Simulation summary

Within DFT (PBEsol), rhombohedral O₁₂Sc₆W [R3̄, rhombohedral] (at 4.5 GPa) is found to have a hole eff. mass (directional harmonic avg.) of 1.160 m₀.
calcite-type indium orthoborate (+2% uniaxial strain along [1-100], other dimensions held) was studied in DFT (r2SCAN), where its hole eff. mass (directional harmonic avg.) equals 1.560 m₀, its energy difference ΔE with respect to the unstrained lattice equals 3.840 meV/atom and its longitudinal stress in uniaxial tension (+) or compression (−) equals 6.338 GPa.
Within rev-vdW-DF2, trigonal Ga₅In₃S₃Se₅ [P3m1, trigonal] is found to have a hole eff. mass (directional harmonic avg.) of 0.218 m₀.
monoclinic F₁₀Ga₂GePb [C2, monoclinic] was studied in PBEsol+D3(BJ) (remark: doubtful), where its hole eff. mass (directional harmonic avg.) equals 5.464 m₀.
Within r²SCAN+D3(BJ), monoclinic C₆H₂Cl₂O₄ [P2₁/c, monoclinic] (at 1.5 GPa) is found to have a hole eff. mass (directional harmonic avg.) of 2.512 m₀.
Within DFT (PBEsol), Fr3YLu2S6 [C2/m] (at 1 GPa) is found to have a hole eff. mass (directional harmonic avg.) of 0.522 m₀.
TiZrO4 [C2/m] (-1.5% uniaxial strain along [001]) was studied in v2-sregTM, where its hole eff. mass (directional harmonic avg.) equals 2.833 m₀.
cubic IrNbO₆Sr₂ [Fm3̄m, cubic] was studied in HLE17 (remark: doubtful), where its hole eff. mass (directional harmonic avg.) equals 1.866 m₀.